Calculated properties

Compound; Case; Functional; Remark; Bader charge of the Ge atom (in the fourth atomic layer) [e]; Bader charge of the Ge atom (in the sixth atomic layer) [e]
H-passivated GaN(000-1); neutral Ge atom on Ga's site, H adatoms at 0.75 per surface atom, 1.05 nm² cell; r2SCAN+rVV10; the polar slab has an unscreened field; 2.04; 2.05